{"compound": "Fe₃Pb₂Ge", "space_group": "P-6m2", "method": "PET-OMat-S (machine-learned potential)", "volume [Å^3/atom]": 18.1}
{"compound": "Cu₃ZnAl₂(001)", "space_group": "Imma", "system": "18.8 Å film", "method": "vdW-DF2", "density of electronic states g(E) within roughly 0.2 eV on either side of the Fermi level [states/eV per atom]": 0.221}